{"formula": "HfMoS5", "sg": "I4mm", "xc": "LAK", "density of states within about 0.2 eV of the Fermi level [states/eV per atom]": 0.513}
{"formula": "Ca2N", "sg": "R-3m", "xc": "DFT (LDA)", "density of states within about 0.2 eV of the Fermi level [states/eV per atom]": 0.308, "mean Fermi velocity [10⁵ m/s]": 4.528}
{"formula": "Pb4Mg4S7Se", "sg": "Cm", "case": "(100) in-plane biaxial strain of -0.5%", "xc": "WC", "electron effective mass [electron masses]": 0.68}
{"formula": "CdHgSe2", "sg": "P-4m2", "xc": "DFT (PBEsol)", "shear modulus (Hill average) [GPa]": 14.46, "Young's modulus (Hill average) [GPa]": 39.68, "energy relative to the Pmn21 structure [meV/atom]": 0.75, "Poisson's ratio (Hill average)": 0.372, "longitudinal speed of sound in a polycrystal [km/s]": 3.223, "transverse speed of sound in a polycrystal [km/s]": 1.454}